First-principles data

Mo (space group Im-3m), cleavage through a sheet of Al on Mo sites in the (100) plane, 2.52 Al per nm² or 1 per 4 primitive cells of the plane, neutral cell, cut between atomic planes 1.58 Å apart by DFT-r2SCAN (remark: r2SCAN probably overstates the clean faces' magnetism) → cleavage stress σ at an opening of 0.25 Å (unrelaxed) 29.5 GPa, cleavage stress σ at an opening of 0.45 Å (unrelaxed) 38.8 GPa, cleavage stress σ at an opening of 0.65 Å (unrelaxed) 40.7 GPa, cleavage stress σ at an opening of 0.9 Å (unrelaxed) 37.6 GPa, cleavage stress σ at an opening of 1.4 Å (unrelaxed) 25.7 GPa, cleavage stress σ at an opening of 2.2 Å (unrelaxed) 11.4 GPa
clean TiC(100) surface, ordered monolayer of the carboxylic acid C5H10O2 (R-COOH → RCOO* + ½ H2, R = butyl), 3.57 molecules per nm², 1 per cell by r2SCAN+rVV10 on rev-vdW-DF2 geometries (remark: not checked against measurements) → energy of reaction per attached molecule starting from the unfunctionalised substrate and the gas (negative if downhill) -1.36 eV, substrate work function before coating 4.57 eV
In-Zn-O in the amorphous phase (In:Zn at. ratio 1:3), Zn atom (bonded to 4 O; 3.97 Å from the defect) at interstitial H (charge -1; as H on metal; nearest metals Zn at 1.6 Å, Zn at 1.7 Å, Zn at 2.7 Å, In at 2.9 Å and Zn at 3.2 Å) by HSE06 on r2SCAN geometries (remark: such values missed their lab check; a learned potential made the glass; usually not the lowest form at this charge; includes a lasting rearrangement of the glass) → C_Q (e²qQ/h) of ⁶⁷Zn 15.2 MHz
c-C(CC)CCHCHCH on RuAl(110) with mixed Al/Ru termination by r2SCAN+rVV10//rev-vdW-DF2 (remark: the same calculation in rev-vdW-DF2 missed its lab check; the slab's lower magnetic state isn't used) → reaction energy of formation from gaseous CH4 and gaseous H2 8.76 eV
reaction Cu(cyclo[CCHCHCHCH])* → Cu* + cyclo[CCHCHCHCH]* on Al/Cu-terminated θ-CuAl2(101) by rev-vdW-DF2 (remark: this method puts whole depositions too far uphill) → reaction energy relative to isolated adsorbed species, without coadsorbate interactions -0.14 eV
monoclinic HfO2, complex of La at the Hf position and Ta at the Hf position, charge +1, spin 1/2, about C1 symmetry, nucleus: La with 7 O at 2.29 to 2.42 Å, part of the defect, 2.35 Å from the atom with the most spin by DFT-HSE06 (remark: the isotropic part lacks core polarization) → smallest-magnitude principal value of the ¹³⁹La hyperfine tensor 83.1 MHz, intermediate-magnitude principal value of the HFC tensor A(¹³⁹La) 83.8 MHz, ¹³⁹La A-tensor principal component (largest in magnitude) 201 MHz
Ni in place of one Si atom 0.3 Å below the Si-terminated C49-TiSi2(021) surface, axes a < c < b by rev-vdW-DF2 (remark: the real surface would probably be partly covered by its own adatoms) → height of the nickel atom over the uppermost atoms of the pristine surface -0.64 angstrom, Ni displacement from the ideal lattice site 0.71 angstrom, r(Ni–nearest Si) 2.44 angstrom, r(Ni–nearest Ti) 2.46 angstrom, Bader charge on Ni -0.46 e, maximum host-atom displacement Δr_max 0.29 angstrom
initially clean TiN(100) with 2.8 H atoms added per nm², recoil ejection of TiH from the surface, kick along the outward normal to the group TiH as a whole, which has 5 Ti-N bonds to the surface and whose Ti lies 1.74 Å below the highest atom, 0.71 nm² cell at 0 K by r2SCAN molecular dynamics (remark: not checked against measurements) → minimum recoil energy for ejection 8.64 eV, threshold recoil energy divided by the unrelaxed removal energy 1.02
2H-MoS2 (space group P63/mmc), complex of C at the S position and a vacant S site, 2H polytype, at the measured lattice, charge 0, C3v symmetry, local vibrational mode: the 2nd highest of 2 by DFT-r2SCAN → KE(defect C)/KE(mode) 0.71, largest single-atom fractional contribution to the mode kinetic energy among the 3 Mo neighbors 1.96 Å away from the C of the defect 0.07, 2nd largest fractional contribution to the mode kinetic energy among the 3 Mo neighbours 1.96 Å away from the C of the defect 0.07, kinetic energy fraction of the mode localised on the 3rd largest contributor of the 3 Mo neighbours at 1.96 Å from the defect C 0.07, angle of the mode eigenvector to the crystallographic c axis at the defect's carbon atom 0 deg
a 5-atom Sn cluster on bare GaAs(110), lowest flat-lying form by r2SCAN+rVV10 (remark: the flat form isn't level) → shortest Sn-Sn bond length in the cluster 2.82 angstrom, minimum distance to surface As atoms 2.67 angstrom, Bader net charge on the supported cluster (positive = electron-deficient) 1.24 e, sum of the Hirshfeld spin moments of the cluster atoms 0.0 Bohr magnetons, cluster adhesion energy referenced to the unrelaxed gas-phase cluster in its supported shape (positive means bound) 8.30 eV
H2O2 + Si(OH)3(OSc(OH)2(H2O)) → Sc(OH)2(OOH)(H2O) + Si(OH)4 (in water), undissociated molecules at 1 mol/L in pure water, no explicit solvent by PBE0-D3(BJ)/SMD//B3LYP-D4 (remark: checked against only a few measurements) → ΔG at 25 °C 8.5 kJ mol⁻¹
single P adatom on the Zn(0001) surface by transition-state theory on RPBE (remark: the same calculation in r2SCAN+rVV10 missed its lab check on barriers; the prefactor is assumed, and may be tenfold off) → hopping rate per path in the easiest direction at 25 °C 9.9e+06 s⁻¹, hopping rate per path in the easiest direction at 100 °C 1.8e+08 s⁻¹, hopping rate per path in the easiest direction at 250 °C 5.4e+09 s⁻¹, hopping rate per path in the easiest direction at 400 °C 3.8e+10 s⁻¹
initially bare GaN(10-10), after replacing 2 N by 3 O at 6.1 places per nm², 0.99 nm² cell by HSE06//r2SCAN+rVV10 → E_HOMO of the slab's top half (vs. vacuum level) -8.86 eV, E_LUMO − E_vac for the upper half of the slab -4.70 eV
the gas-phase silylation Pt(CH3)2(CO)2 + Si2H6 → Pt(SiH3)(CH3)(CO)2 + SiH3CH3 by r2SCAN-D4//ωB97X-D3(BJ) (remark: not checked against measurements; a far lower saddle may exist) → relative enthalpy ΔH of the singlet TS in step 1 of 2 at 298 K (separated reactants as zero) 82.9 kJ mol⁻¹
the aqueous equilibrium [Hg(C2H3N3)(H2O)5]²⁺ ⇌ [Hg(C2H3N3)(OH)(H2O)2]⁺ + 2 H2O + H⁺, ligand, in any protonation state: 1,2,4-triazole by PBE0-D3(BJ)/SMD//B3LYP-D4 with 12 explicit outer waters (remark: the same calculation in ωB97M-V/SMD missed its lab check; the method's mean absolute error on like measurements is 2.2 log units) → acid dissociation constant (pKa) at 25 °C 0.0
near-interface Si dangling bond (back bonds: 2 Si, 1 O) in HfO2 on Si(001), 0.4 Å into the Si from interface 1, the upper (001) face of Si against HfO2, total charge 0, reaction: Si-H + NH3 → Si-NH2 + H2 by HISS (remark: one path at one site in one model; not checked against measurements) → forward barrier height 1.65 eV
In-Ga-Zn oxide (amorphous, 1:4:1 metal atomic ratio), Ga atom (bonded to 5 O; 2.44 Å from the defect) at an O vacancy holding one H (charge +1; as H on metal; the missing O was bonded to 2 Ga; nearest metals Ga at 1.8 Å, Ga at 2.4 Å, Zn at 2.7 Å, Ga at 2.9 Å and Zn at 3.0 Å) by DFT-r2SCAN (remark: not checked against measurements; a learned potential made the glass; without the cell's charged background, about 0.2 eV higher per unit of positive charge; with the core hole its sign may differ) → initial-state Ga 1s core-level shift (CLS) from the mean Ga binding energy in the defect-free film 0.44 eV, change in the atom's initial-state Ga 1s binding energy on introducing the defect 0.48 eV
Ga on Si's site near the interface of amorphous SiO2 on amorphous InGaZnO4, 1.0 Å into the amorphous SiO2 from interface 2, at a site bonded to 4 O, Fermi level at the VBM of amorphous InGaZnO4, against α-Ga and Si by DFT-r2SCAN (remark: one site in one model; not checked against measurements) → ΔH_f (q = -1) 4.96 eV
the aqueous oxidation of the Si-Si bond of Si(SiH3)2F-SiH3 (a cluster model of silicon) by H2O2 with HF, 3 further explicit waters, etchant at 1 mol/L, its parts already together, multistep oxidation by r2SCAN-D4/SMD//B3LYP-D4 (remark: this method missed its lab check) → effective activation Gibbs energy at 25 °C (maximum rise above the lowest preceding minimum, reactants included) 54.3 kJ mol⁻¹, common logarithm of the transition-state theory (TST) rate per bond per second with 1 molar pre-associated etchant at 25 °C 3.3
β-Si3N4(0001) functionalized with NH2 at 6.0/nm² and NH at 6.0/nm², band of the antisymmetric Si-N stretch of NH bonded to two Si (one mode per cell) at the reacting site after the step Ru(dmbd)(CO)3 → Ru(dmbd)(CO)2* + CO (dmbd = 2,3-dimethylbutadiene), 1.5 nm² cell by DFT-PBEsol (remark: such values missed their lab check in r2SCAN+rVV10; the product may have lower forms) → harmonic frequency 909 cm^-1
CH2CH(CH2)O(ads) → CH2CH(CH)O(ads) + H(ads) on the Rh(100) surface by r2SCAN+rVV10//rev-vdW-DF2 (remark: not checked against measurements) → reaction energy relative to isolated adsorbed species, without coadsorbate interactions 0.04 eV
CuAu-I ordered In0.5Ga0.5As, complex of Be at the Ga position and H in an interstitial position, In and Ga in alternate (001) planes (the real alloy is mostly random), charge 0, Cs symmetry, local vibrational mode: the 3rd highest of 6 by DFT-r2SCAN (remark: the cell may be too small; less sure, as it changed much with one k-point) → KE(defect Be)/KE(mode) 0.89, KE(defect H)/KE(mode) 0.04, fraction of the mode's kinetic energy on an As atom 2.25 Å from the defect's Be (larger fraction of 2 such atoms) 0.03, fraction of the mode's kinetic energy on an As atom 2.25 Å from the defect's Be (smaller fraction of 2 such atoms) 0.03, angle of the mode eigenvector to the crystallographic c axis at the defect's beryllium atom 90 deg
α-cristobalite SiO2(101) with a single-silanol surface concentration of 4.9 × 10¹⁴ cm⁻², reaction In-O-H* + ZnEt2 → In-O-ZnEt* + C2H6 (next cycle's ligand exchange; following O-H* + InMe3 → O-InMe2* + CH4 and then O-InMe2* + H2O → O-InMe(OH)* + CH4 and then O-InMe(OH)* + H2O → O-In(OH)2* + CH4; the grafted In is bonded to one O and one OH of the surface), 1.63 nm² cell by r2SCAN+rVV10 (remark: the starting surface has a lower form; charges from the smooth valence density) → QTAIM charge on the reacting O atom at the transition state -1.28 e, QTAIM charge on the reacting H atom at the transition state 0.54 e, QTAIM charge on the reacting Zn atom at the transition state 0.93 e, QTAIM charge on the reacting C atom at the transition state -0.36 e
the reaction Mo(PF3)6* → Mo(PF3)5* + PF3* on Si-terminated tetragonal MoSi2(112) precovered with 2.4 H per nm², 1.65 nm² cell by harmonic transition-state theory on RPBE//rev-vdW-DF2 (remark: may be too fast, as any rise to the separated fragments isn't counted; the reactant is unbound in this method, so this means little) → log₁₀ of the forward rate constant k_f (s⁻¹) at 200 °C -2.3, log₁₀ of the forward rate constant k_f (s⁻¹) at 300 °C 0.5, log₁₀ of the forward rate constant k_f (s⁻¹) at 400 °C 2.4
Ir(111), with a quarter layer of O in fcc hollows (2×2), band of the skeletal bend at CH bonded to two C and Ir (mixed with the skeletal bend at Ir bonded to two C and 9 Ir; bend of CH bonded to two C and Ir; the highest in wavenumber of 4 such; 2 modes per cell) at the reacting site after the step RuCp2 → Ru(C5H5)* + C5H5*, 1.0 nm² cell by r2SCAN+rVV10 (remark: such values missed their lab check in r2SCAN+rVV10; the product may have lower forms) → harmonic vibrational frequency of the band's lowest mode 780 cm^-1, highest harmonic normal-mode frequency within the band 787 cm^-1
interstitial O near the a-HfO2/a-InGaZnO4 interface, 0.0 Å into the amorphous HfO2 from interface 1, bonded to 2 O at charge +2, bonded to 1 Ga + 1 Hf + 1 Zn at charge -2 by DFT-HSE06 (remark: one site in one model; one charge is only metastable; the glass itself may hold the carrier; includes a wider rearrangement of the stack; the defect moves or rebonds away from this site; not converged with the cell's size; its depth differs with its charge; this method missed its lab check) → -1/-2 trap level above the valence band edge of amorphous InGaZnO4 0.03 eV, (-1/-2) charge transition level below the CBM of amorphous InGaZnO4 2.59 eV, -1/-2 trap level above the valence band edge of amorphous HfO2 -0.24 eV, (-1/-2) charge transition level below the CBM of amorphous HfO2 5.79 eV
clean (100) facet of the cubic polymorph of TaN (distorted structure), surface Ta atom (bonded to 5 N, and to C of the adsorbate; 0.5 Å below the adsorbate-free surface's top heavy atom; one of 2 alike) beside intact adsorbed pyrrole, coverage 0.65 per nm² by r2SCAN ΔSCF on r2SCAN+rVV10 geometries (remark: its lab check passed, but had no case like this; the thin slab distorts; the surface is metastable, as it has a lower form; the slab is probably too thin, so it may be 0.4 eV off; its calibration, in a metal, may not carry over) → binding energy of the Ta 4f7/2 photoemission line (zero at the Fermi level, calibrated using one measured line) 23.75 eV
an O vacancy in amorphous In-Ga-Zn oxide (In:Ga:Zn = 1:1:4), mean over samples by HISS (remark: a learned potential made the glass; not checked against measurements) → E_c − E(+2/0), lowest-energy site for each charge state 0.11 eV
Sb_Ru substitutional defect in amorphous Ru70Ta30, mean over sites by DFT-r2SCAN (remark: a learned potential made the glass) → Bader charge of Sb 0.00 e, atoms-in-molecules (AIM) volume of Sb 17.4 Å^3, μ(Sb) 0 Bohr magnetons, d_min(Sb–X), X = any neighbouring atom 2.57 angstrom
isolated Zr atom on defective free-standing ML 1H-MoSe2 (one V_Se, upper Se sublayer) by RPBE on r2SCAN+rVV10 geometries (remark: the same calculation in r2SCAN+rVV10 missed its lab check) → E_ads at the most favorable site, referenced to the isolated atom, positive for binding 5.96 eV, most favourable site energy, adatom on the perfect sheet taken as zero -4.08 eV
gaseous YPhCl2⁺, doublet, rearranged, cation of: dichloro(phenyl)yttrium by ωB97X-D3(BJ) → zero-point vibrational energy (ZPVE) 2.516 eV
In-Ga-O in the amorphous phase (In:Ga at. ratio 1:2), O atom (neighbours Ga at 1.87 Å (which has 4 O), In at 2.11 Å (5 O), In at 2.19 Å (6 O); 2.53 Å from the defect) at an O vacancy (charge +2; the missing O was bonded to 3 Ga; nearest metals Ga at 1.9 Å, Ga at 2.2 Å, Ga at 2.6 Å, In at 2.8 Å and Ga at 3.1 Å), 1 eV broadening, energy scale calibrated to ZnO's measured peak by r2SCAN with half a core hole (remark: not checked against measurements; a learned potential made the glass; includes a lasting rearrangement of the glass) → absolute height of the 1st of 2 peaks in the oxygen K-edge absorption spectrum 0.93 Mb, maximum cross-section σ_max of O K-edge absorption peak 2 of 2 1.16 Mb